Simulation summary

Formula  Space group  Theory  Result  experiment
NaTl₃Os₂O₉  No. 63  DFT-r2SCAN  net magnetization 0.00 μ_B/atom  -
Y2Pt9In  P4/mmm  DFT-r2SCAN  E_form -0.85 eV atom⁻¹  -
V₂O₅  No. 9  DFT-r2SCAN  pressure derivative of the band gap -6.8 meV/GPa; computed derivative of the band gap with respect to ln V 0.14 eV; computed direct-gap volume deformation potential aV 0.64 eV; bulk modulus 19.8 GPa  V2O5 (Pmmn): bulk modulus 50 GPa
Fr₆At₂Br₃  No. 12  r2SCAN+rVV10  interstitial electron count per f.u. 0.27  -
Ni2IrPt2  R-3m  DFT-r2SCAN  Im ε_inter at ħω = 3 eV 13; Im ε_inter at ħω = 5 eV 5.1  -
La₃IrSi₂  No. 62  DFT-r2SCAN  3p-projected electron count per Si site in the occupied bands 2.9; centre of gravity of the occupied Si 3p states with respect to the Fermi energy -2.01 eV  -
Ni₈RhPt₂  No. 12  DFT-r2SCAN  DOS at EF 1.10 per eV per atom  -
CsGd(CO3)2  P-1  DFT-r2SCAN  bulk modulus K 50 GPa  -